DFT results

trigonal CuLiClBr (P3m1), (11-20) face, 9.7 Å thick by WC => ionization energy 4.56 eV
B1 MgSe, (001) face, 13.6 Å thick by revPBE => ionization energy 5.25 eV
HfZrO4 (Pmmn), (100) surface, 7.2 Å film by HSE06@PBE => ionization energy 7.06 eV
monoclinic Hg3S2Se (Cm), (010) face, 12.6 Å thick by PBE+D3 => ionization energy 5.49 eV
Ca2Cl3Br (P-6m2), (11-20) surface, 7.1 Å film by revPBE+D3(BJ) => ionization energy 6.22 eV
NiClBr (R3m), sheet, 1 layer by r2SCAN meta-GGA (remark: doubtful) => ionization energy 6.61 eV
tetradymite-type Sb2SeTe2, 2D form, layer count 3 by HSE06 hybrid DFT => ionization energy 4.76 eV
monoclinic tungsten molybdenum sulfide W2MoS6 (Cm), 2D form, layer count 1 by PBE+D3(BJ) => ionization energy 5.73 eV